We ran PBE0-D3(BJ)//ωB97X-D3(BJ) on the gas-phase dissociative ionization e⁻ + AlH2(OtBu) → AlH(OtBu)⁺ (rearranged) + H + 2 e⁻ (remark: not checked against measurements) and found that its thermochemical threshold energy at 0 K is 9.99 eV.